DFT results

DFT-PBEsol run on wurtzite AlN with 4.17% Mg and 4.17% Sn on the cation sublattice, stress-free, one quasi-random Al44Mg2Sn2N48 cell finished: √(C_33^D/ρ) = 10.26 km/s